NaLiIn2Se4 [I-4]
functional: GGA-PBEsol
hole mass (harmonic mean over directions): 0.494 m_e
shear modulus (Hill average): 9.24 GPa
Young's modulus (Hill average): 25.20 GPa
elastic constant C11: 41.33 GPa
elastic constant C12: 24.31 GPa